Rb4Sn3GeSb2Bi2 [Cm] was studied in GGA-PBEsol, where its mean nearest-neighbour (NN) distance of tin for a coordination number of 3 equals 2.945 Å and its mean nearest-neighbour (NN) distance of germanium for a coordination number of 3 equals 2.794 Å.